Calculated properties

B3LYP-D4/C-PCM with no outer waters predicts that [Co(NH3)2(OH)(H2O)3]+ in water (octahedral, quartet) has a Co–NH3 bond length of 2.169 Å, a Co–O distance to the hydroxido ligand of 1.970 Å, a shortest Co–O(aqua) bond length of 2.223 Å and a Co–H2O bond length (max) of 2.245 Å.